Simulation summary

formula & symmetry & functional & superconducting gap [meV] & London penetration depth [nm] & coherence length [nm] & Sommerfeld coefficient with phonon enhancement [mJ/(K² mol of formula units)] & states of both spins at Fermi level [per eV per atom] & plasma energy [eV] \\
\hline
LuNi$_2$Ge$_2$ (lutetium nickel germanide) & I4/mmm, #139 & r2SCAN meta-GGA & 0.10 & 48 & 710 & 10 & 0.58 & 5.0 \\